Computed values

When HCHO/α-cristobalite SiO2(101), single-silanol density 4.9 nm⁻² (coverage 0.61 per nm², intact) is calculated with r²SCAN+rVV10 (remark: this method missed its lab check; at best metastable, as a reacted form is lower in r2SCAN+rVV10), the adsorption energy (negative if bound) is -0.58 eV.